Simulation summary

compound  functional  remark  bond dissociation enthalpy (BDE) at 298 K [kJ/mol]
the gas-phase reaction GaMe2(OCH2CF3) → GaMe2 + OCH2CF3  r²SCAN-D4//PBE0-D3(BJ)  not checked against measurements  398.2